Computed values

At the VASP (PBEsol with hybrid band edges) level, GaAs, doped with 10^19.7 cm⁻³ Zn, grown at 550 °C with anion share 1 (remark: in holes, at the solubility limit) shows a base-10 logarithm of the doping limit per cm³ of 19.30.